| crystal | space group | case | functional | remark | result |
|---|---|---|---|---|---|
| ZnMgSi2As4 | I-4, no. 82 | -3.6% [110] uniaxial strain | DFT (LDA) | doubtful | electron effective mass m* 0.18 m_e |
| Pb2ZnTe3 | I-4m2 | - | DFT-PBEsol | - | formation energy per atom -0.15 eV per atom |
| MnAgK2F6 | Fm-3m, no. 225 | - | PBE+U | - | net magnetic moment μ 0.40 μB per atom |
| GaInSSe | - | two-dimensional (2D) nanosheet, in-plane εxx = εyy = +0.75% | SevenNet-0 (machine-learned potential) | without LO-TO splitting | top zone-centre optical mode 262 cm⁻¹ |